Calculated properties

[r²SCAN+rVV10] 2-atom Fe nanocluster on a single-layer 1T-SnS2 nanosheet, lowest form found, including any reaction with the surface (remark: an atom lies within the surface; it reacts with the surface, and a lower structure may well be missing; its magnetic state differs between methods): shortest Fe-Fe distance within the cluster = 2.58 Å, shortest distance to a surface S atom = 2.20 Å, net Bader charge on the cluster = 1.41 e, net Hirshfeld spin moment on the cluster = 5.3 μB, adhesion energy against the free cluster frozen in this shape (positive if bound) = 6.17 eV
[r²SCAN+rVV10] Fe ad-cluster of 6 atoms on Ta(110), lowest flat-lying form: shortest Fe-Fe distance within the cluster = 2.53 Å, shortest distance to a surface Ta atom = 2.42 Å, net Bader charge on the cluster = -1.65 e, net Hirshfeld spin moment on the cluster = 16.8 μB, adhesion energy against the free cluster frozen in this shape (positive if bound) = 17.38 eV
[r²SCAN+rVV10] a 4-atom Fe cluster on TiN(111), with a full layer of F in the places of the next N, lowest flat-lying form (remark: an idealized termination): shortest Fe-Fe distance within the cluster = 2.30 Å, shortest distance to a surface F atom = 2.23 Å, net Bader charge on the cluster = 0.80 e, net Hirshfeld spin moment on the cluster = 14.4 μB, adhesion energy against the free cluster frozen in this shape (positive if bound) = 0.96 eV
[r²SCAN+rVV10] Fe_5 cluster on monolayer MoSe2, lowest flat-lying form (remark: the flat form isn't level): shortest Fe-Fe distance within the cluster = 2.33 Å, shortest distance to a surface Se atom = 2.37 Å, net Bader charge on the cluster = 1.22 e, net Hirshfeld spin moment on the cluster = 16.0 μB, adhesion energy against the free cluster frozen in this shape (positive if bound) = 3.54 eV